DFT results

## Co(cyclo[C(CHCH3)CHCHCHCH])(EtCp) adsorbed on Co(0001)
rev-vdW-DF2 results
remark: this method missed its lab check
E$_f$ [reference phases: Co(s), CH$_4$(g), H$_2$(g)]: 12.51 eV